Within hybrid DFT (HSE06), CaSb2SnO6 (space group #146) is found to have a calculated E_g^dir of 4.387 eV.